{"compound": "U₄ReOsAl₆", "space_group": "#164", "method": "LDA (VWN)", "theoretical band gap [eV]": 0.0}
{"compound": "VWGeSi₃", "space_group": "#99", "system": "(110) surface plane, 6.8 Å film", "method": "DFT-LDA", "theoretical band gap [eV]": 0.0}